Simulation summary

Crystal & Case & Theory & Remark & log10 of the forward rate constant in s⁻¹ at 200 °C & log10 of the forward rate constant in s⁻¹ at 300 °C & log10 of the forward rate constant in s⁻¹ at 400 °C & log10 of the backward rate constant in site⁻¹ s⁻¹ at 300 °C and unit coverages \\
\hline
N₂H₄* dissociation to NH₂NH* + H* on NH/Ru(0001) with 5.9 NH species/nm² & periodic surface cell of 1.02 square nanometres & harmonic transition-state theory on r2SCAN+rVV10//rev-vdW-DF2 & the same calculation in rev-vdW-DF2 missed its lab check on clean surfaces' barriers & 7.0 & 8.1 & 8.9 & 1.9 \\
dissociation of adsorbed NH₂N into adsorbed NH₂ and N on Mo(110) & - & harmonic transition-state theory on r2SCAN+rVV10//rev-vdW-DF2 & the same calculation in rev-vdW-DF2 missed its lab check on barriers & 7.6 & 8.6 & 9.4 & -9.8 \\
the reaction HI* → H* + I* on Rh(111) precovered with 6.0 I per nm² & 1.01 nm² cell & harmonic transition-state theory on rev-vdW-DF2 & this method missed its lab check on clean surfaces' barriers; the saddle is mainly another motion than the bond's breaking & 11.4 & 11.8 & 12.0 & 4.1 \\